r²SCAN run on Mg2Ag3In (C2/c) finished: 4d orbital population per Ag atom (occupied states) = 9.8, occupied Ag 4d band center relative to the Fermi level = -5.48 eV, 5s orbital population per In atom (occupied states) = 1.4, occupied In 5s band center relative to the Fermi level = -6.06 eV, 5p orbital population per In atom (occupied states) = 2.8, occupied In 5p band center relative to the Fermi level = -3.53 eV
r²SCAN run on NiIr (R-3m) finished: 3d orbital population per Ni atom (occupied states) = 8.7, occupied Ni 3d band center relative to the Fermi level = -2.17 eV, 5d orbital population per Ir atom (occupied states) = 7.9, occupied Ir 5d band center relative to the Fermi level = -3.92 eV
r2SCAN+rVV10 run on Rb2Po5 (C2/m) finished: 4p orbital population per Rb atom (occupied states) = 6.0, occupied Rb 4p band center relative to the Fermi level = -11.75 eV, 6p orbital population per Po atom (occupied states) = 4.3, occupied Po 6p band center relative to the Fermi level = -2.42 eV
r²SCAN run on Ba2Ag3InAl4 (P-4m2) finished: 5p orbital population per Ba atom (occupied states) = 6.0, occupied Ba 5p band center relative to the Fermi level = -13.38 eV, 4d orbital population per Ag atom (occupied states) = 9.8, occupied Ag 4d band center relative to the Fermi level = -5.22 eV, 5s orbital population per In atom (occupied states) = 1.1, occupied In 5s band center relative to the Fermi level = -5.91 eV
r²SCAN run on Sc5P2 (P-1) finished: 3d orbital population per Sc atom (occupied states) = 1.9, occupied Sc 3d band center relative to the Fermi level = -1.51 eV, 3p orbital population per P atom (occupied states) = 4.1, occupied P 3p band center relative to the Fermi level = -3.78 eV
r2SCAN+rVV10 run on La3CoTe (Pnma) finished: 5d orbital population per La atom (occupied states) = 2.3, occupied La 5d band center relative to the Fermi level = -1.84 eV, 4f orbital population per La atom (occupied states) = 0.2, occupied La 4f band center relative to the Fermi level = -1.61 eV, 3d orbital population per Co atom (occupied states) = 7.8, occupied Co 3d band center relative to the Fermi level = -1.87 eV
r²SCAN run on FrK2Sc(PO4)2 (P-3m1) finished: 2p orbital population per O atom (occupied states) = 5.1, O 2p-band center vs. VBM (occupied states) = -2.53 eV
r²SCAN run on GdCo3B2 (P6/mmm) finished: 2p orbital population per B atom (occupied states) = 2.6, occupied B 2p band center relative to the Fermi level = -3.84 eV
r2SCAN+rVV10 run on CH6GeI3N3 (P21/c) finished: 4s orbital population per Ge atom (occupied states) = 2.0, Ge 4s-band center vs. VBM (occupied states) = -6.47 eV, 4p orbital population per Ge atom (occupied states) = 1.6, Ge 4p-band center vs. VBM (occupied states) = -2.94 eV, 2p orbital population per C atom (occupied states) = 1.8, C 2p-band center vs. VBM (occupied states) = -7.77 eV
r²SCAN run on SrPd4SbP2 (P4/mmm) finished: 4d orbital population per Pd atom (occupied states) = 9.3, occupied Pd 4d band center relative to the Fermi level = -3.39 eV, 5s orbital population per Sb atom (occupied states) = 1.6, occupied Sb 5s band center relative to the Fermi level = -10.27 eV, 5p orbital population per Sb atom (occupied states) = 3.4, occupied Sb 5p band center relative to the Fermi level = -4.21 eV
r²SCAN run on Ag2MgF4 (Cmmm) finished: 4d orbital population per Ag atom (occupied states) = 9.9, Ag 4d-band center vs. VBM (occupied states) = -1.33 eV, 2p orbital population per F atom (occupied states) = 5.8, F 2p-band center vs. VBM (occupied states) = -4.18 eV
r²SCAN run on Y8RuAl3 (P63mc) finished: 4d orbital population per Y atom (occupied states) = 2.0, occupied Y 4d band center relative to the Fermi level = -1.41 eV, 4d orbital population per Ru atom (occupied states) = 7.4, occupied Ru 4d band center relative to the Fermi level = -1.89 eV, 3p orbital population per Al atom (occupied states) = 2.5, occupied Al 3p band center relative to the Fermi level = -1.54 eV
r2SCAN+U run on Cu2FeO2(BO3) ludwigite finished: 2p orbital population per O atom (occupied states) = 5.1, O 2p-band center vs. VBM (occupied states) = -3.71 eV
r2SCAN+rVV10 run on Ba6Sb2PI3 (C2/m) finished: 5p orbital population per Ba atom (occupied states) = 6.0, Ba 5p-band center vs. VBM (occupied states) = -13.17 eV, 5s orbital population per Sb atom (occupied states) = 1.8, Sb 5s-band center vs. VBM (occupied states) = -7.23 eV, 5p orbital population per Sb atom (occupied states) = 5.0, Sb 5p-band center vs. VBM (occupied states) = -0.39 eV
r²SCAN run on Y3Pt2 (P4/mbm) finished: 4d orbital population per Y atom (occupied states) = 2.0, occupied Y 4d band center relative to the Fermi level = -2.45 eV, 5d orbital population per Pt atom (occupied states) = 9.0, occupied Pt 5d band center relative to the Fermi level = -3.62 eV
r²SCAN run on La3BiSn4O14 (R-3m) finished: 2p orbital population per O atom (occupied states) = 4.9, O 2p-band center vs. VBM (occupied states) = -1.78 eV